Calculated properties

Within r²SCAN, tetragonal Ir2 Sc1 Y1 (P4/mmm, No. 123) (remark: metallic, and in good metals electrons carry most of the heat) is found to have a Pugh's ratio B/G of 2.64, a v$_{l}$ of 4.47 km s⁻¹, a shear wave velocity of 2.24 km s⁻¹, a mean sound speed of 2.52 km s⁻¹, a characteristic Debye temperature Θ of 285 K and a κ$_{L}$,min of 0.72 W/(m K).
MoCrRh2 (I4/mmm) was studied in r²SCAN (remark: metallic, and in good metals electrons carry most of the heat), where its Pugh's ratio B/G equals 1.87, its v$_{l}$ equals 6.09 km s⁻¹, its shear wave velocity equals 3.40 km s⁻¹, its mean sound speed equals 3.79 km s⁻¹, its characteristic Debye temperature Θ equals 468 K and its κ$_{L}$,min equals 1.2 W/(m K).
hexagonal Gd1 Pt1 Sn1 (P$\bar{6}$2m, No. 189) was studied in r²SCAN (remark: metallic, and in good metals electrons carry most of the heat), where its Pugh's ratio B/G equals 2.05, its v$_{l}$ equals 4.02 km s⁻¹, its shear wave velocity equals 2.18 km s⁻¹, its mean sound speed equals 2.44 km s⁻¹, its characteristic Debye temperature Θ equals 259 K and its κ$_{L}$,min equals 0.59 W/(m K).
CaY2 (I4/mmm) was studied in r²SCAN (remark: metallic, and in good metals electrons carry most of the heat), where its Pugh's ratio B/G equals 1.97, its v$_{l}$ equals 3.86 km s⁻¹, its shear wave velocity equals 2.12 km s⁻¹, its mean sound speed equals 2.36 km s⁻¹, its characteristic Debye temperature Θ equals 213 K and its κ$_{L}$,min equals 0.41 W/(m K).
orthorhombic As4 Ca3 Ni4 (Immm, No. 71) was studied in r²SCAN (remark: metallic, and in good metals electrons carry most of the heat), where its Pugh's ratio B/G equals 2.01, its v$_{l}$ equals 5.19 km s⁻¹, its shear wave velocity equals 2.84 km s⁻¹, its mean sound speed equals 3.17 km s⁻¹, its characteristic Debye temperature Θ equals 362 K and its κ$_{L}$,min equals 0.89 W/(m K).
Within r²SCAN, monoclinic Al5 Fe6 (C2/m, No. 12) (remark: metallic, and in good metals electrons carry most of the heat) is found to have a Pugh's ratio B/G of 1.80, a v$_{l}$ of 6.65 km s⁻¹, a shear wave velocity of 3.76 km s⁻¹, a mean sound speed of 4.18 km s⁻¹, a characteristic Debye temperature Θ of 529 K and a κ$_{L}$,min of 1.4 W/(m K).
tetragonal Al3 Au4 In1 La2 (P$\bar{4}$m2, No. 115) was studied in r²SCAN (remark: metallic, and in good metals electrons carry most of the heat), where its Pugh's ratio B/G equals 2.78, its v$_{l}$ equals 3.89 km s⁻¹, its shear wave velocity equals 1.92 km s⁻¹, its mean sound speed equals 2.15 km s⁻¹, its characteristic Debye temperature Θ equals 230 K and its κ$_{L}$,min equals 0.55 W/(m K).
tetragonal Al4 Co3 Fe1 (P4/mmm, No. 123) was studied in r²SCAN (remark: metallic, and in good metals electrons carry most of the heat), where its Pugh's ratio B/G equals 1.37, its v$_{l}$ equals 7.28 km s⁻¹, its shear wave velocity equals 4.43 km s⁻¹, its mean sound speed equals 4.89 km s⁻¹, its characteristic Debye temperature Θ equals 642 K and its κ$_{L}$,min equals 1.7 W/(m K).
Within r2SCAN+rVV10, triclinic C$_{14}$H$_{20}$N$_{6}$NiS$_{4}$ (P$\bar{1}$, No. 2) is found to have a Pugh's ratio B/G of 2.98, a v$_{l}$ of 3.46 km s⁻¹, a shear wave velocity of 1.67 km s⁻¹, a mean sound speed of 1.87 km s⁻¹, a characteristic Debye temperature Θ of 250 K and a κ$_{L}$,min of 0.76 W/(m K).
Within r²SCAN, orthorhombic N1 Ni1 Zr2 (Cmcm, No. 63) (remark: metallic, and in good metals electrons carry most of the heat) is found to have a Pugh's ratio B/G of 2.69, a v$_{l}$ of 6.12 km s⁻¹, a shear wave velocity of 3.05 km s⁻¹, a mean sound speed of 3.42 km s⁻¹, a characteristic Debye temperature Θ of 418 K and a κ$_{L}$,min of 1.1 W/(m K).
Within r²SCAN, CaNb4O8 (Cm) (remark: metallic, and in good metals electrons carry most of the heat) is found to have a Pugh's ratio B/G of 1.80, a v$_{l}$ of 7.42 km s⁻¹, a shear wave velocity of 4.19 km s⁻¹, a mean sound speed of 4.66 km s⁻¹, a characteristic Debye temperature Θ of 601 K and a κ$_{L}$,min of 1.6 W/(m K).
monoclinic Sb2 Zn1 (P2$_{1}$/c, No. 14) was studied in r2SCAN+rVV10, where its Pugh's ratio B/G equals 1.93, its v$_{l}$ equals 3.76 km s⁻¹, its shear wave velocity equals 2.08 km s⁻¹, its mean sound speed equals 2.32 km s⁻¹, its characteristic Debye temperature Θ equals 221 K and its κ$_{L}$,min equals 0.45 W/(m K).
orthorhombic Ca1 Pt1 Sr1 (Pnma, No. 62) was studied in r²SCAN (remark: metallic, and in good metals electrons carry most of the heat), where its Pugh's ratio B/G equals 2.33, its v$_{l}$ equals 3.34 km s⁻¹, its shear wave velocity equals 1.75 km s⁻¹, its mean sound speed equals 1.95 km s⁻¹, its characteristic Debye temperature Θ equals 191 K and its κ$_{L}$,min equals 0.41 W/(m K).
Ba3Ni6V2O8(AsO4)4 (P1) was studied in r2SCAN+U, where its Pugh's ratio B/G equals 1.58, its v$_{l}$ equals 5.05 km s⁻¹, its shear wave velocity equals 2.96 km s⁻¹, its mean sound speed equals 3.28 km s⁻¹, its characteristic Debye temperature Θ equals 417 K and its κ$_{L}$,min equals 1.1 W/(m K).
Within r2SCAN+rVV10, tetragonal Bi1 Ga2 Ge1 (I$\bar{4}$2d, No. 122) (remark: metallic, and in good metals electrons carry most of the heat) is found to have a Pugh's ratio B/G of 5.60, a v$_{l}$ of 3.17 km s⁻¹, a shear wave velocity of 1.20 km s⁻¹, a mean sound speed of 1.37 km s⁻¹, a characteristic Debye temperature Θ of 136 K and a κ$_{L}$,min of 0.35 W/(m K).
Within r2SCAN+U, orthorhombic Ag1 Fe2 O8 Sr3 (Pmm2, No. 25) (remark: metallic, and in good metals electrons carry most of the heat) is found to have a Pugh's ratio B/G of 2.11, a v$_{l}$ of 6.22 km s⁻¹, a shear wave velocity of 3.35 km s⁻¹, a mean sound speed of 3.74 km s⁻¹, a characteristic Debye temperature Θ of 476 K and a κ$_{L}$,min of 1.3 W/(m K).